Computed values

r2SCAN run on Ga₂S₂Te [I4₁md, no. 109], substitutional gold impurity at the gallium site, 1 in 12 finished: substitutional energy = 3.10 eV
HSE06 run on Pb₄Cd₂TeSSe₄ [C2, no. 5] finished: average bond length from S to its 6 closest atoms = 2.947 Å, average bond length from Te to its 6 closest atoms = 3.144 Å